Q: What does r²SCAN give for TlHF2 (P63/mmc)?
A: The ΔH_f is -1.8 eV per atom.

Q: What does AM05 give for NiZnAs (P4/nmm) (remark: doubtful: it includes the strain energy of another functional's geometry)?
A: The ΔH_f is -0.2 eV per atom.

Q: What does r²SCAN+D3(BJ) give for C4H12CdI2N4Se4 (Fdd2) (remark: doubtful: it includes the strain energy of another functional's geometry)?
A: The ΔH_f is -0.2 eV per atom.

Q: What does MACE-MPA-0 (machine-learned potential) give for Pd4Cu5 (Immm)?
A: The ΔH_f is -0.1 eV per atom.

Task: estimate the r²SCAN result for Y2WO6 (C2/m).
Answer: ΔH_f -3.3 eV per atom
In experiments on Y2WO6 (P2/c), the formation enthalpy is -2929 kJ/mol.

Task: estimate the MACE-MPA-0 (machine-learned potential) result for Hf2CoSi2 (C2/m).
Answer: ΔH_f -0.9 eV per atom

Task: estimate the rVV10 result for Ca2CrO3Br (P4/nmm) (remark: not the ground state).
Answer: ΔH_f -2.6 eV per atom

Task: estimate the SCAN result for VTaSiC3 (P3m1).
Answer: ΔH_f 0.0 eV per atom

Q: What does PBEsol give for ordered In0.25Al0.75P (P-4m2)?
A: The ΔH_f is -0.5 eV per atom.

Task: estimate the BLYP result for Ti2TaMoRh2 (P4mm).
Answer: ΔH_f -0.4 eV per atom

Task: estimate the LDA result for CaRhPtSi2 (I-4m2).
Answer: ΔH_f -1.0 eV per atom

Task: estimate the HSE06 result for Zr2WGe2 (P4/mbm).
Answer: ΔH_f -0.7 eV per atom